| formula | symmetry | system | functional | remark | result |
|---|---|---|---|---|---|
| Mn substituting for Co at the Σ9 (221)[1-10] symmetric tilt grain boundary in fluorite CoSi2 | - | 0.79 solute atoms per nm² | PBEsol | not checked against measurements; a lower, rearranged form isn't counted | E_seg at the most stable site vs. the same site type in bulk CoSi2 (negative if bound) -0.72 eV |
| zinc-blende InP | F-43m | interstitial Pt, in the lowest form on its migration path | HSE06 | the same calculation in r2SCAN missed its lab check | V_rel (q = 0) 13.7 Å³ |
| AlN with dual cation substitution by Mg (6.25%) and W (2.08%) in the layered-hexagonal (h-BN-type) phase, layers held planar | - | cell and ions relaxed to zero stress, single Al44Mg3WN48 SQS cell | HSE06 on r2SCAN+rVV10 geometries | not checked against measurements | highest occupied level relative to that of the wurtzite phase, aligned at the anions 0.93 eV; shift of the conduction band minimum from its wurtzite-phase value, referenced to the anions 0.03 eV |
| fluorinated bixbyite In2O3(111) with 3.4 F/nm² | - | reaction In* + 3 F* + 2 CH3OH(g) → In vacancy + InF(OCH3)2(g) + 2 HF(g) at a top In atom (originally bonded to 3 O and 3 F), cell area 1.78 nm² | r2SCAN+rVV10 | this method missed its lab check on which materials etch | overall ΔE per removed atom 7.27 eV |
| added Ni atom in a-SiOCN (11% H) | - | q = +1 e, Fermi level in mid-gap, arithmetic mean over the global-minimum sites of the cells | PBEsol on r2SCAN geometries | not checked against measurements; the glass is a bond-switching model | solution energy referenced to bulk Ni 2.76 eV; solution energy relative to a free nickel atom -2.70 eV |
| amorphous In-Ga-Zn oxide (In:Ga:Zn = 2:3:1) | - | O atom (bonded to 2 Ga and 1 Zn; 3.60 Å from the defect) at interstitial H (charge -1; as H on metal; nearest metals Ga at 1.5 Å, Ga at 2.5 Å, Ga at 2.7 Å, In at 2.9 Å and In at 3.2 Å) | HSE06 on r2SCAN geometries | such values missed their lab check; a learned potential made the glass; usually not the lowest form at this charge | electric quadrupole coupling constant C_Q of the O-17 nucleus 4.80 MHz |
| α-cristobalite SiO2(101) with single silanols (one OH per surface Si) at 4.9 per nm² | - | reaction O-Ni(C5H5)* + HCOOH → O-Ni(O2CH)* + CpH (co-reactant's ligand exchange; following O-H* + NiCp2 → O-Ni(C5H5)* + CpH; the grafted Ni is bonded to one O of the surface), surface supercell of 1.63 nm² | transition-state theory on RPBE//r2SCAN+rVV10 | r2SCAN+rVV10 missed its lab check on barriers; a barrierless path may exist; a higher saddle may lie on the way; a spin crossing wasn't calculated | common logarithm of the barrier-crossing frequency per free site, in s⁻¹, from the gas at 1 Torr and 100 °C -9.9; common logarithm of the barrier-crossing frequency per free site, in s⁻¹, from the gas at 1 Torr and 200 °C -7.8; common logarithm of the barrier-crossing frequency per free site, in s⁻¹, from the gas at 1 Torr and 300 °C -6.4; common logarithm of the barrier-crossing frequency per free site, in s⁻¹, from the gas at 1 Torr and 400 °C -5.5 |
| Si3Ge (P-4m2) doped with nitrogen to 2.5×10²⁰ cm⁻³ (0.694% of the silicon sites) | - | ordered alloy, neutral dopants repeated periodically, site with 4 Si neighbors, r2SCAN lattice constants of the undoped host, site symmetry m (Cs), SOC neglected | LAK on r2SCAN geometries | not checked against measurements | energy of the electron valley a fraction 0.33 from Γ toward Z, referenced to the CBM, undoped host 0.156 eV; variation with doping of Ec − E_CBM for the valley at 0.33 of the way from Γ to Z 0.020 eV |
| regular Si atom (as a self-trapping site) near the interface of HfO2/SiO2 on Si0.75Ge0.25(001) strained to Si | - | 2.4 Å into the amorphous SiO2 from interface 1, the upper (001) face of Si0.75Ge0.25 against SiO2, at a site bonded to 4 O, Fermi level at the VBM of Si0.75Ge0.25 | r2SCAN | one site in one model; not checked against measurements | E_form in charge state q = 0, referenced to the as-built neutral configuration 0.00 eV |
| elementary step Ir(acac)(CO)2(ads) → Ir(CO)2(ads) + acac(ads) on CH3-precovered Ir(111) (6.2 CH3/nm²) | - | 1.61 nm² cell, acac: acetylacetonate | harmonic transition-state theory on RPBE//rev-vdW-DF2 | DFT didn't follow the whole path; may be too fast, as any rise to the separated fragments isn't counted | log10 γ (reaction probability per gas-phase collision with the surface, no blocking by the layer, 300 °C) -42.7 |
| face-centered cubic Ag | - | V_Ag-mediated Sn_Ag diffusion, path: the lowest for long-range travel | PBEsol | - | migration energy 0.76 eV |
| cubic diamond (C) | - | Ru substitutional, charge -1, spin 1/2, about C3v symmetry, nucleus: C with 4 C at 1.52 to 1.55 Å, 3.8 Å from the atom with the most spin, mean of 3 alike | PBEsol on HSE06 geometries | - | isotropic HFCC for ¹³C 48.5 MHz; ¹³C anisotropic hyperfine parameter b (A∥ = a + 2b) 2.00 MHz; net spin within the atom's Voronoi cell 0.025 electrons |